formula & symmetry & case & method & remark & result \\
\hline
Mn$_4$NbW & P-3m1 & - & PBEsol & without LO-TO splitting & highest optical phonon frequency at Γ 320 cm-1 \\
(100) Ga$_{5}$Al$_{7}$ surface & No. 12 & 19.7 Å film & r²SCAN+D4+SOC & doubtful: it includes the strain energy of another functional's geometry & γ$_{surf}$ 0.86 J/m2 \\
Ca$_{2}$LaN$_{2}$ & No. 166 & - & HSE06 & - & calculated E$_{gap}$ 0.00 eV \\
Ti$_{3}$Nb$_{13}$ & No. 38 & Ta atom occupying a Nb lattice site (site 3 of 7), 1 in 26 & HSE06 & doubtful: the cells may differ in a second way, such as a distortion that only some of them made, so their differences needn't come from the stated change & density of electronic states g(E) within roughly 0.4 eV on either side of the Fermi level 1.057 states/eV per atom \\
Y$_{3}$Co$_{7}$Ni$_{2}$ & No. 12 & neutral Co vacancy (6-fold site), 36-atom cell, from the pure elements & PET-OMat-S (machine-learned potential) & - & defect formation enthalpy ΔH$_{f}$ 1.40 eV \\
Sn$_{3}$Br$_{2}$I$_{4}$ & No. 164 & Se atom occupying a Br lattice site, 25% Se & r2SCAN & doubtful: the moment doesn't fit the electron count, so bands are partly filled on this k-mesh & M$_{tot}$ per cell 0.518 Bohr magnetons; max. atomic spin moment m$_{s}$ 0.220 Bohr magnetons \\
(11$\bar{2}$0) InGa$_{3}$N$_{2}$Sb$_{2}$ surface & No. 160 & 5.7 Å film & PBEsol & - & γ$_{surf}$ 0.34 J/m2 \\
Al5P4Sb & I-4 & (100) surface, 4.4 Å film & HSE06 & - & mean nearest-neighbour distance 2.327 angstrom; slab thickness between the outermost nuclei 3.147 angstrom; minimum distance between any two atoms 2.265 angstrom \\